DFT results

| Formula | Theory | Remark | Insulator mass density ρ [g/cm3] | Electronic dielectric constant of the gate insulator |
|---|---|---|---|---|
| amorphous AlLuO3 on GaSb | r²SCAN | a learned potential made the glass; this method failed its lab check | 6.543 | 3.216 |
| amorphous Si0.7Al0.3O1.85 on GaAs | r²SCAN | a learned potential made the glass; this method failed its lab check | 2.286 | 2.199 |
| Ba0.6Si0.4O1.4/4H-SiC gate stack | r²SCAN | a learned potential made the glass | 4.398 | 2.859 |
| Be0.8Ti0.2O1.03N0.11/GaN gate stack | r²SCAN | a learned potential made the glass | 2.688 | 3.389 |
| Hf0.7B0.3O1.85/1L-WSe2 gate stack | r²SCAN | a learned potential made the glass; this method failed its lab check | 7.058 | 3.530 |
| Y0.7P0.3O1.8/1L-WSe2 gate stack | r²SCAN | a learned potential made the glass; this method failed its lab check | 4.245 | 3.169 |
| Ga0.8Hf0.2O1.6/1L-WSe2 gate stack | r²SCAN | a learned potential made the glass; this method failed its lab check | 5.862 | 3.481 |
| Zr0.8Ge0.2O2/4H-SiC gate stack | r²SCAN | a learned potential made the glass | 4.870 | 4.047 |